DFT results

Formula	Space group	Case	Method	Remark	Result	observed
Sc₃AsTe₂	C2/c	-	r2SCAN+SOC	-	density of states within about 0.4 eV of the Fermi level 0.542 states/eV per atom	-
ordered Ta₀.₅Nb₀.₅C	I4₁/amd	(101) surface plane, 4.0 Å film	optB88-vdW	doubtful: it includes the strain energy of another functional's geometry	surface energy 2.55 J/m²	-
Cu2GeSe3	Cmc21	(100) surface, 11.7 Å film	HSEsol	-	calculated smallest direct gap 1.329 eV	bulk Cu2GeSe3 (Imm2): band gap 0.78 eV (direct)
LaYAuZn	P4mm	neutral gold on the yttrium site (Au_Y), 32-atom cell	HSE	-	density of states within about 0.4 eV of the Fermi level 0.660 states/eV per atom	-
double perovskite La₂NiPtO₆	-	neutral missing lanthanum atom (v_La), 40-atom cell	HSE	-	calculated widest gap near the Fermi level 1.905 eV; calculated gap between filled and empty levels 0.486 eV; net spin moment of the cell 5 μB; largest spin moment on one atom 1.681 μB	-
4H-elemental silver	-	(101̄1) surface plane, 11.4 Å film	r²SCAN	-	mean distance to the nearest neighbour 2.855 Å; distance between the film's outermost nuclei 9.907 Å; shortest distance between two atoms 2.834 Å	-
Ga2GeO5	Cmcm	(001) surface, 14.4 Å film	HISS	-	calculated smallest direct gap 5.324 eV	-
In3Ga2As5	C2	(100) surface, 4.7 Å film	MACE-MPA-0 (machine-learned potential)	-	surface energy 0.73 J/m²	-